Relaxed structures from a DFT study of Pt on Ge's site at the 90° Shockley partial in Ge (Fd-3m)

They can include metastable forms and reference structures, such as a clean host or a free molecule. Learned potentials proposed many of the starting structures, and made any amorphous part.

The defect in the dipole's cell (Ge575Pt, charge +2), relaxed in r2SCAN:
576
Lattice="19.6782 -19.7375 0.0104 21.9969 19.7375 -0.0297 0 0 16.0607" pbc="T T T"
Ge 20.495 -16.857 0.022
Ge 22.78 -16.022 0.018
Ge 15.707 -13.59 0.02
Ge 22.684 -13.561 0.011
Ge 18.031 -12.757 0.018
Ge 24.965 -12.698 0.005
Ge 11.008 -10.303 0.02
Ge 18.007 -10.283 0.011
Ge 24.937 -10.253 0
Ge 20.33 -9.461 0.006
Ge 20.367 -6.992 0.006
Ge 15.73 -6.162 0.003
Ge 22.691 -6.167 -0.002
Ge 29.563 -6.203 0
Ge 8.617 -6.146 0.012
Ge 29.587 -3.765 -0.004
Ge 8.532 -3.668 0.002
Ge 15.834 -3.692 0.004
Ge 22.805 -3.7 0
Ge 36.276 -3.702 0.019
Ge 3.832 -2.879 0.027
Ge 18.206 -2.88 -0.001
Ge 18.526 -0.426 0.008
Ge 38.238 -0.449 0.032
Ge 1.126 0.413 0.044
Ge 35.464 2.793 0.033
Ge 7.672 2.919 -0.003
Ge 21.157 2.873 -0.002
Ge 14.36 3.02 0.016
Ge 30.633 3.573 0.028
Ge 23.503 3.699 -0.007
Ge 37.793 3.667 0.009
Ge 16.662 3.767 0.002
Ge 30.654 6.078 0.011
Ge 16.723 6.205 0.005
Ge 23.616 6.164 -0.003
Ge 33 6.927 -0.003
Ge 19.026 7.013 -0.003
Ge 25.957 6.972 -0.003
Ge 25.988 9.444 -0.002
Ge 19.047 9.466 0.003
Ge 14.457 10.266 0.022
Ge 21.354 10.283 -0.005
Ge 28.321 10.258 0.009
Ge 21.316 12.743 -0.003
Ge 28.294 12.738 -0.001
Ge 16.694 13.568 0.012
Ge 23.624 13.562 -0.006
Ge 23.522 16.026 -0.003
Ge 18.885 16.837 0.008
Ge 31.879 -2.991 0.091
Ge 3.491 -0.414 0.089
Ge 7.953 0.449 0.077
Ge 14.423 12.704 0.053
Ge 13.928 0.642 0.275
Ge 32.59 -0.689 0.489
Ge 11.607 0.649 1.307
Ge 11.043 3.003 1.842
Ge 12.199 -6.086 1.946
Ge 12.236 -3.581 1.878
Ge 28.895 -0.464 1.926
Pt 34.631 -0.481 1.857
Ge 24.353 0.403 1.923
Ge 8.719 7.074 1.937
Ge 17.034 -16.865 2.035
Ge 19.33 -16.022 2.03
Ge 19.221 -13.563 2.022
Ge 26.123 -13.52 1.998
Ge 14.499 -12.799 2.029
Ge 21.526 -12.737 2.016
Ge 14.5 -10.302 2.014
Ge 21.493 -10.276 2.011
Ge 28.38 -10.236 1.978
Ge 16.836 -9.467 2.021
Ge 30.697 -9.474 1.997
Ge 9.841 -9.44 2.028
Ge 23.797 -9.442 2.008
Ge 16.873 -6.986 2.022
Ge 23.83 -6.985 2.007
Ge 30.691 -7.047 2.001
Ge 9.846 -6.93 2.015
Ge 19.216 -6.172 2.014
Ge 26.141 -6.17 1.994
Ge 5.036 -3.688 2.04
Ge 19.328 -3.702 2.019
Ge 26.242 -3.712 1.995
Ge 21.676 -2.875 2.003
Ge 28.559 -2.918 2.022
Ge 7.359 -2.828 2.047
Ge 14.679 -2.818 1.988
Ge 21.977 -0.417 1.984
Ge 17.492 0.423 2.036
Ge 39.357 0.409 2.018
Ge 4.262 2.89 2.018
Ge 17.721 2.881 2.014
Ge 24.667 2.86 1.987
Ge 34.176 3.533 2.038
Ge 27.061 3.642 1.977
Ge 20.041 3.706 2.006
Ge 6.51 3.771 1.982
Ge 13.274 3.9 1.996
Ge 27.135 6.125 1.991
Ge 34.16 6.053 2.008
Ge 20.148 6.168 2.006
Ge 13.299 6.306 2.009
Ge 29.496 6.917 2.032
Ge 15.609 7.04 2.012
Ge 22.469 6.993 2.002
Ge 29.511 9.423 2.014
Ge 15.61 9.47 2.023
Ge 22.504 9.458 2.006
Ge 17.9 10.295 2.007
Ge 24.826 10.278 2.003
Ge 17.861 12.748 2.008
Ge 24.799 12.748 2.005
Ge 20.157 13.558 2.007
Ge 27.121 13.578 2.006
Ge 20.05 16.009 2.009
Ge 22.333 16.846 2.002
Ge 22.01 19.309 2.007
Ge 32.983 -6.23 2.092
Ge 32.923 -3.781 2.142
Ge 35.171 -2.844 2.052
Ge 15.179 -0.386 2.085
Ge 4.67 0.434 2.094
Ge 31.741 2.735 2.094
Ge 7.084 -0.356 2.2
Ge 31.253 0.288 2.354
Ge 11.742 -0.357 3.609
Ge 35.877 0.239 3.821
Ge 11.132 -2.767 3.912
Ge 27.712 0.375 3.893
Ge 9.89 3.855 3.863
Ge 9.872 6.281 3.921
Ge 20.504 -16.852 4.038
Ge 22.787 -16.014 4.035
Ge 15.717 -13.6 4.029
Ge 22.682 -13.559 4.024
Ge 18.037 -12.761 4.028
Ge 24.972 -12.73 4.015
Ge 11.005 -10.305 4.033
Ge 18.013 -10.289 4.023
Ge 24.933 -10.283 4.012
Ge 20.334 -9.465 4.018
Ge 27.227 -9.467 3.993
Ge 13.333 -9.433 4.012
Ge 20.372 -6.998 4.017
Ge 27.23 -7.038 4.003
Ge 13.35 -6.928 3.988
Ge 29.54 -6.307 4.007
Ge 22.692 -6.167 4.011
Ge 8.686 -6.058 4.033
Ge 15.711 -6.134 4.026
Ge 29.556 -3.904 4.021
Ge 15.788 -3.651 4.034
Ge 22.804 -3.705 4.007
Ge 36.322 -3.717 4.039
Ge 8.673 -3.535 4.026
Ge 3.806 -2.886 4.037
Ge 18.182 -2.865 4.026
Ge 25.128 -2.884 3.996
Ge 3.473 -0.42 4.042
Ge 25.385 -0.427 3.961
Ge 38.261 -0.436 4.024
Ge 1.144 0.42 4.024
Ge 20.874 0.415 4.024
Ge 35.498 2.74 3.996
Ge 28.18 2.81 4.019
Ge 14.294 2.909 3.98
Ge 21.169 2.874 4.01
Ge 7.622 3.02 4.015
Ge 16.606 3.713 4.015
Ge 23.518 3.695 3.993
Ge 37.8 3.661 4.003
Ge 16.699 6.169 4.018
Ge 23.627 6.166 4.004
Ge 32.996 6.925 4.017
Ge 19.008 6.99 4.01
Ge 25.972 6.977 3.995
Ge 12.161 7.077 4.011
Ge 19.037 9.447 4.011
Ge 12.153 9.499 4.017
Ge 26.007 9.459 4.004
Ge 14.466 10.262 4.033
Ge 21.344 10.27 4.013
Ge 28.345 10.292 4.012
Ge 21.31 12.73 4.014
Ge 28.342 12.791 4.008
Ge 16.715 13.56 4.015
Ge 23.614 13.554 4.011
Ge 23.505 16.015 4.009
Ge 18.918 16.847 4.024
Ge 18.503 -0.41 4.083
Ge 14.036 0.446 4.064
Ge 30.624 3.559 4.121
Ge 30.649 6.068 4.071
Ge 14.448 12.691 4.065
Ge 31.782 -3.013 4.184
Ge 8.049 0.63 4.302
Ge 31.273 -0.657 4.698
Ge 10.36 0.638 5.344
Ge 28.939 -0.632 5.728
Ge 10.923 2.982 5.872
Ge 17.022 -16.865 6.049
Ge 19.323 -16.027 6.046
Ge 19.219 -13.565 6.039
Ge 26.118 -13.508 6.038
Ge 14.549 -12.747 6.032
Ge 21.524 -12.743 6.033
Ge 14.522 -10.268 6.016
Ge 21.487 -10.282 6.029
Ge 28.382 -10.255 5.997
Ge 16.854 -9.451 6.026
Ge 23.79 -9.457 6.018
Ge 30.684 -9.457 6.033
Ge 9.837 -9.444 6.039
Ge 16.887 -6.98 6.022
Ge 23.814 -7.004 6.021
Ge 30.681 -7.036 6.038
Ge 9.844 -6.939 6.038
Ge 19.227 -6.169 6.021
Ge 26.119 -6.2 6.009
Ge 12.192 -6.093 6.012
Ge 26.183 -3.76 6.013
Ge 5.02 -3.708 6.034
Ge 19.342 -3.705 6.021
Ge 12.221 -3.59 5.986
Ge 28.483 -3.008 5.996
Ge 21.688 -2.874 6.014
Ge 35.183 -2.903 6.048
Ge 7.324 -2.822 6.024
Ge 21.995 -0.418 6.021
Ge 34.954 -0.431 5.964
Ge 24.332 0.419 5.988
Ge 39.409 0.417 6.007
Ge 4.266 2.901 6.033
Ge 17.706 2.874 6.025
Ge 24.644 2.876 6.012
Ge 34.323 3.645 6.019
Ge 13.234 3.745 5.997
Ge 20.037 3.699 6.013
Ge 27.016 3.682 6.003
Ge 6.52 3.791 6.044
Ge 34.231 6.127 6.012
Ge 13.267 6.191 6.004
Ge 20.145 6.165 6.017
Ge 27.116 6.154 6.014
Ge 8.73 7.047 5.955
Ge 15.574 6.996 6.024
Ge 22.471 6.982 6.012
Ge 29.469 6.957 6.043
Ge 15.593 9.44 6.039
Ge 22.504 9.448 6.017
Ge 29.5 9.448 6.027
Ge 17.893 10.264 6.015
Ge 24.826 10.264 6.014
Ge 17.868 12.714 6.014
Ge 24.795 12.735 6.014
Ge 20.158 13.553 6.024
Ge 27.114 13.561 6.014
Ge 20.067 16.009 6.028
Ge 22.35 16.849 6.024
Ge 22.073 19.322 6.02
Ge 32.982 -6.258 6.082
Ge 32.966 -3.837 6.133
Ge 14.633 -2.816 6.067
Ge 6.804 -0.383 6.131
Ge 4.501 0.43 6.077
Ge 17.321 0.428 6.092
Ge 31.995 2.794 6.122
Ge 14.896 -0.348 6.202
Ge 32.657 0.387 6.401
Ge 10.226 -0.39 7.624
Ge 27.938 0.347 7.82
Ge 10.855 -2.803 7.92
Ge 25.519 -0.429 7.941
Ge 9.889 3.84 7.912
Ge 15.73 -13.565 8.047
Ge 22.689 -13.556 8.042
Ge 18.048 -12.738 8.047
Ge 24.97 -12.694 8.036
Ge 11.008 -10.302 8.045
Ge 18.015 -10.27 8.041
Ge 24.942 -10.247 8.031
Ge 13.342 -9.458 8.026
Ge 20.336 -9.452 8.036
Ge 27.245 -9.432 8.003
Ge 13.376 -6.969 8.002
Ge 20.369 -6.986 8.036
Ge 27.267 -6.989 8.018
Ge 15.729 -6.161 8.032
Ge 22.692 -6.164 8.028
Ge 29.574 -6.188 8.036
Ge 8.616 -6.145 8.043
Ge 36.324 -3.793 8.023
Ge 8.53 -3.667 8.034
Ge 15.833 -3.691 8.032
Ge 22.802 -3.698 8.029
Ge 29.611 -3.742 8.041
Ge 18.205 -2.879 8.027
Ge 25.131 -2.876 8.015
Ge 18.526 -0.425 8.035
Ge 38.355 -0.434 8.02
Ge 20.86 0.418 8.008
Ge 36.056 0.384 7.953
Ge 28.21 2.814 7.974
Ge 35.525 2.817 8.042
Ge 7.67 2.918 8.028
Ge 21.155 2.875 8.027
Ge 14.36 3.02 8.045
Ge 30.623 3.582 8.049
Ge 23.502 3.699 8.019
Ge 37.826 3.707 8.035
Ge 16.662 3.766 8.03
Ge 30.651 6.085 8.036
Ge 16.723 6.205 8.032
Ge 23.614 6.165 8.026
Ge 9.862 6.263 7.965
Ge 32.998 6.928 8.015
Ge 12.163 7.037 8.007
Ge 19.027 7.013 8.025
Ge 25.955 6.972 8.024
Ge 25.986 9.445 8.028
Ge 12.157 9.458 8.012
Ge 19.048 9.466 8.03
Ge 14.459 10.256 8.048
Ge 21.356 10.278 8.027
Ge 28.319 10.26 8.036
Ge 21.321 12.738 8.031
Ge 28.292 12.74 8.029
Ge 16.723 13.511 8.02
Ge 23.628 13.561 8.026
Ge 23.529 16.024 8.03
Ge 18.9 16.834 8.027
Ge 20.504 -16.853 8.056
Ge 22.787 -16.018 8.05
Ge 3.838 -2.88 8.061
Ge 3.509 -0.412 8.13
Ge 1.157 0.418 8.091
Ge 7.947 0.447 8.11
Ge 14.434 12.688 8.08
Ge 31.921 -2.982 8.166
Ge 13.928 0.641 8.304
Ge 32.491 -0.638 8.676
Ge 11.607 0.647 9.336
Ge 34.789 -0.632 9.751
Ge 12.236 -3.58 9.908
Ge 11.043 3 9.872
Ge 26.118 -13.525 10.029
Ge 21.53 -12.734 10.047
Ge 14.497 -10.3 10.043
Ge 21.494 -10.273 10.041
Ge 28.372 -10.248 10.009
Ge 30.687 -9.494 10.026
Ge 23.798 -9.441 10.039
Ge 30.679 -7.075 10.029
Ge 23.828 -6.985 10.036
Ge 9.847 -6.93 10.045
Ge 19.214 -6.172 10.044
Ge 26.137 -6.169 10.024
Ge 12.199 -6.086 9.976
Ge 19.324 -3.701 10.048
Ge 26.233 -3.712 10.025
Ge 35.216 -3.017 10.043
Ge 21.67 -2.875 10.032
Ge 14.68 -2.817 10.018
Ge 21.968 -0.416 10.013
Ge 28.793 -0.446 9.953
Ge 24.337 0.406 9.952
Ge 39.379 0.42 10.048
Ge 17.721 2.884 10.044
Ge 24.66 2.863 10.016
Ge 34.166 3.533 10.029
Ge 27.051 3.646 10.005
Ge 20.041 3.709 10.037
Ge 6.508 3.767 10.014
Ge 13.274 3.897 10.026
Ge 27.131 6.129 10.021
Ge 34.155 6.052 10.023
Ge 20.146 6.173 10.038
Ge 13.299 6.302 10.038
Ge 15.611 7.034 10.041
Ge 22.469 6.991 10.034
Ge 8.713 7.065 9.967
Ge 29.509 9.428 10.041
Ge 22.503 9.457 10.04
Ge 17.905 10.284 10.04
Ge 24.825 10.276 10.035
Ge 17.867 12.728 10.042
Ge 24.798 12.747 10.04
Ge 20.157 13.555 10.037
Ge 27.12 13.577 10.04
Ge 20.051 16.009 10.034
Ge 22.334 16.846 10.033
Ge 22.023 19.311 10.048
Ge 17.041 -16.854 10.063
Ge 19.337 -16.017 10.063
Ge 19.226 -13.557 10.052
Ge 14.499 -12.797 10.052
Ge 16.834 -9.466 10.05
Ge 9.841 -9.442 10.056
Ge 16.871 -6.985 10.052
Ge 32.969 -6.282 10.121
Ge 5.035 -3.689 10.076
Ge 28.544 -2.91 10.054
Ge 7.359 -2.829 10.081
Ge 15.181 -0.385 10.115
Ge 4.668 0.433 10.14
Ge 17.496 0.424 10.066
Ge 31.706 2.762 10.125
Ge 4.26 2.888 10.053
Ge 29.491 6.926 10.056
Ge 15.613 9.461 10.051
Ge 32.951 -3.861 10.173
Ge 7.083 -0.356 10.239
Ge 31.085 0.353 10.385
Ge 11.744 -0.358 11.639
Ge 35.768 0.361 11.831
Ge 11.134 -2.767 11.943
Ge 27.66 0.381 11.941
Ge 9.89 3.852 11.893
Ge 24.969 -12.733 12.047
Ge 24.929 -10.285 12.043
Ge 20.334 -9.463 12.048
Ge 27.224 -9.47 12.023
Ge 13.333 -9.434 12.042
Ge 20.37 -6.998 12.047
Ge 27.226 -7.04 12.032
Ge 13.35 -6.928 12.019
Ge 29.536 -6.311 12.03
Ge 22.688 -6.168 12.04
Ge 29.562 -3.906 12.038
Ge 22.797 -3.706 12.036
Ge 25.115 -2.884 12.024
Ge 25.349 -0.424 12
Ge 38.168 -0.438 11.981
Ge 35.481 2.825 12.009
Ge 14.295 2.909 12.012
Ge 21.169 2.875 12.042
Ge 7.622 3.018 12.047
Ge 16.607 3.713 12.047
Ge 23.518 3.695 12.028
Ge 37.802 3.685 12.027
Ge 23.627 6.166 12.036
Ge 9.87 6.276 11.951
Ge 32.995 6.919 12.043
Ge 19.007 6.994 12.047
Ge 25.972 6.976 12.029
Ge 12.159 7.07 12.042
Ge 12.15 9.488 12.046
Ge 26.007 9.459 12.037
Ge 21.342 10.272 12.047
Ge 28.345 10.291 12.044
Ge 21.304 12.733 12.049
Ge 28.342 12.789 12.04
Ge 23.61 13.555 12.045
Ge 23.497 16.017 12.045
Ge 18.892 16.847 12.037
Ge 20.499 -16.853 12.074
Ge 22.783 -16.017 12.069
Ge 15.719 -13.584 12.055
Ge 22.678 -13.561 12.056
Ge 18.039 -12.753 12.057
Ge 11.006 -10.308 12.061
Ge 18.014 -10.285 12.053
Ge 8.687 -6.06 12.065
Ge 15.711 -6.134 12.058
Ge 36.322 -3.767 12.08
Ge 15.789 -3.651 12.066
Ge 8.674 -3.537 12.058
Ge 3.8 -2.887 12.073
Ge 18.182 -2.864 12.058
Ge 3.459 -0.422 12.088
Ge 18.505 -0.409 12.116
Ge 1.121 0.417 12.078
Ge 14.038 0.446 12.095
Ge 20.877 0.416 12.059
Ge 28.16 2.814 12.051
Ge 30.595 3.588 12.149
Ge 30.639 6.087 12.098
Ge 16.699 6.169 12.051
Ge 19.033 9.452 12.052
Ge 14.466 10.24 12.064
Ge 14.448 12.66 12.093
Ge 16.715 13.53 12.057
Ge 31.794 -3.019 12.186
Ge 8.053 0.629 12.336
Ge 31.215 -0.664 12.661
Ge 10.364 0.638 13.375
Ge 28.917 -0.652 13.744
Ge 34.855 -0.433 13.921
Ge 10.925 2.982 13.903
Ge 14.521 -10.269 14.049
Ge 28.378 -10.26 14.027
Ge 23.784 -9.464 14.049
Ge 26.112 -6.209 14.038
Ge 12.193 -6.094 14.043
Ge 26.171 -3.769 14.036
Ge 12.223 -3.591 14.017
Ge 28.47 -3.027 14.013
Ge 21.687 -2.875 14.047
Ge 35.147 -2.897 14.049
Ge 24.33 0.418 14.038
Ge 39.273 0.399 14.03
Ge 24.642 2.875 14.048
Ge 13.235 3.745 14.028
Ge 20.038 3.698 14.046
Ge 27.014 3.681 14.044
Ge 13.267 6.191 14.036
Ge 27.116 6.153 14.049
Ge 8.728 7.044 13.985
Ge 22.471 6.982 14.044
Ge 22.503 9.449 14.05
Ge 24.826 10.264 14.045
Ge 24.794 12.735 14.046
Ge 27.114 13.559 14.046
Ge 16.994 -16.869 14.076
Ge 19.303 -16.038 14.077
Ge 19.207 -13.575 14.07
Ge 26.116 -13.511 14.068
Ge 21.514 -12.751 14.065
Ge 14.544 -12.75 14.063
Ge 21.48 -10.289 14.06
Ge 16.853 -9.453 14.058
Ge 30.68 -9.464 14.059
Ge 9.84 -9.448 14.071
Ge 16.886 -6.981 14.054
Ge 23.807 -7.011 14.05
Ge 30.674 -7.044 14.062
Ge 9.846 -6.942 14.068
Ge 32.975 -6.276 14.098
Ge 19.227 -6.17 14.053
Ge 32.946 -3.862 14.146
Ge 5.019 -3.709 14.066
Ge 19.342 -3.706 14.053
Ge 7.324 -2.823 14.055
Ge 14.634 -2.816 14.098
Ge 21.994 -0.419 14.061
Ge 4.502 0.43 14.11
Ge 17.322 0.428 14.125
Ge 31.968 2.814 14.124
Ge 4.265 2.9 14.064
Ge 17.707 2.875 14.057
Ge 34.297 3.654 14.054
Ge 6.519 3.789 14.075
Ge 34.224 6.133 14.05
Ge 20.146 6.164 14.051
Ge 15.574 6.995 14.059
Ge 29.47 6.958 14.081
Ge 15.591 9.438 14.075
Ge 29.501 9.448 14.061
Ge 17.887 10.274 14.062
Ge 17.852 12.729 14.069
Ge 20.144 13.562 14.055
Ge 20.042 16.022 14.054
Ge 22.33 16.852 14.056
Ge 21.989 19.317 14.053
Ge 6.805 -0.384 14.164
Ge 14.896 -0.348 14.234
Ge 32.565 0.403 14.337
Ge 10.23 -0.391 15.654
Ge 10.856 -2.804 15.95
Ge 27.981 0.333 15.864
Ge 9.891 3.842 15.943
Ge 27.239 -9.44 16.033
Ge 13.377 -6.97 16.034
Ge 27.259 -7 16.047
Ge 25.138 -2.879 16.046
Ge 25.545 -0.433 15.981
Ge 35.867 0.305 16.01
Ge 20.86 0.417 16.045
Ge 28.222 2.805 16.008
Ge 9.863 6.266 15.996
Ge 12.164 7.042 16.038
Ge 12.156 9.465 16.043
Ge 13.343 -9.46 16.059
